Simulation summary

We ran BLYP+U on trigonal Be3 Mg1 S3 Se1 (P3m1, #156) and found that its m$_{h}$* (harmonic average over directions) is 0.600 m0, its G$_{H}$ is 41.00 GPa, its Hill-averaged Young's modulus is 102.8 GPa, its elastic stiffness c11 is 125.8 GPa and its elastic stiffness c12 is 41.49 GPa.
We ran r²SCAN+D3(BJ) on tetragonal Br2 Xe1 (I4/mmm, #139) (remark: doubtful) and found that its m$_{h}$* (harmonic average over directions) is 3.462 m0.